CuGe5O14Pb3 in C2/c; r²SCAN; density 6.67 g/cm³
BaF11Ti2 in Ima2; r²SCAN; density 2.99 g/cm³
CuGe6Yb2 in Amm2; r²SCAN; density 8.03 g/cm³
Pt8SnSr3 in R3m; r²SCAN; density 13.7 g/cm³
FeInCrF6 in C2; r2SCAN+U; density 3.80 g/cm³
VMn4Ru in C2; r²SCAN; density 7.54 g/cm³
BaFeIrP2 in I-4m2; r²SCAN; density 7.58 g/cm³
KNF5 in C2/m; r2SCAN+rVV10; density 2.30 g/cm³
Ag2AsGaSe4 in I-4; r2SCAN+rVV10; density 5.39 g/cm³
Ir3PtSc4 in R-3m; r²SCAN (remark: elastically unstable); density 11.7 g/cm³
AlCu2LaS4 in I222; r²SCAN; density 4.44 g/cm³
Au2La7Ru2 in Imm2; r²SCAN; density 8.08 g/cm³
Fe4P12Sr in Im-3; r²SCAN; density 4.74 g/cm³
Au4MgZn2 in I4/mmm; r²SCAN; density 12.7 g/cm³
Al5Co4Ti in P4/mmm; r²SCAN; density 5.66 g/cm³
BaFS2Sb in P4/nmm; r²SCAN; density 4.73 g/cm³
BaCuLaSTe2 in Cmcm; r2SCAN+rVV10; density 5.89 g/cm³
VPd12Al3 in P4/mmm; r²SCAN; density 10.1 g/cm³
sodium cyanate (NaOCN) in R3m; r²SCAN (remark: elastically unstable); density 1.94 g/cm³; vs measured: density = 1.937 g/cm³ (F5_1 type)
AlBa2O5Sc in Cm; r²SCAN; density 5.05 g/cm³
Al2FeNiRh4 in P4/mmm; r²SCAN; density 9.20 g/cm³
PtRuY4 in C2/c; r²SCAN; density 7.04 g/cm³
Ce3PtIn11 in P4/mmm; r²SCAN; density 8.29 g/cm³
Ag4Se4Ti in I-42m; r2SCAN+rVV10; density 6.04 g/cm³
HfIr2Zn in P4/mmm; r²SCAN (remark: elastically unstable); density 16.9 g/cm³
MgRu2Sb2 in I4/mmm; r²SCAN (remark: elastically unstable); density 7.46 g/cm³
Ba2La3Cr3Ti2O15 in Cmmm; r2SCAN+U; density 6.49 g/cm³
CaMnO6SrTi in Pma2; r2SCAN+U; density 4.86 g/cm³
Au3Ba2Bi4Zn in P-4m2; r2SCAN+rVV10; density 10.3 g/cm³
AgAu4Ge in Amm2; r²SCAN; density 15.2 g/cm³
CoGe2F6 in C2/c; r2SCAN+U; density 3.97 g/cm³
Ba3Sr4Ca2 in C2/m; r²SCAN; density 2.75 g/cm³